1. stannite CuZn2InSe4: DFT-r2SCAN r2SCAN electronic dielectric constant 8.04
2. V2Te2O9 [Fdd2, #43]: DFT-r2SCAN r2SCAN electronic dielectric constant 4.98
3. ordered In0.5GaAl0.5O3 [C2/c, #15]: DFT-r2SCAN r2SCAN electronic dielectric constant 3.64
4. calcium thiogallate (CaGa2S4) [Imma, #74]: DFT-r2SCAN r2SCAN electronic dielectric constant 7.71
5. uzonite (tetraarsenic pentasulfide): DFT-r2SCAN r2SCAN electronic dielectric constant 5.61
6. Na2ThCl6 [P42/mnm, #136]: DFT-r2SCAN r2SCAN electronic dielectric constant 2.57
7. layered lithium trititanate: DFT-r2SCAN r2SCAN electronic dielectric constant 4.56
8. ordered Ge0.125Si0.875 [P-43m, #215]: DFT-r2SCAN r2SCAN electronic dielectric constant 12.04